BEEF-vdW on rescaled rev-vdW-DF2 geometries gives subsurface interstitial O under the Co/Si-terminated CoSi2(110) surface (1.2 O atoms/nm², most stable site up to 2.15 Å deep) (remark: the same calculation in rev-vdW-DF2 missed its lab check on pure metals) an E$_{abs}$ (O reference: H$_{2}$O(g) − H$_{2}$(g), exothermic if < 0) of 1.52 eV and a ΔE relative to on-surface O of 2.73 eV.
BEEF-vdW on rescaled rev-vdW-DF2 geometries gives subsurface S interstitial in Si-terminated C49-TiSi$_{2}$(021) (axes a < c < b, 1.2 S atoms/nm², most stable site up to 2.37 Å deep) (remark: the same calculation in rev-vdW-DF2 missed its lab check on pure metals; the real surface would probably be partly covered by its own adatoms; a host atom moved far off its site; metastable, as a structure with a displaced host atom lies over 1 eV lower) an E$_{abs}$ (S reference: H$_{2}$S(g) − H$_{2}$(g), exothermic if < 0) of 2.99 eV and a ΔE relative to on-surface S of 4.78 eV.